Computed values

With r²SCAN, we obtain for La3Ni7Au2 in R-3m an average volume per atom of 16.5 Å^3/atom.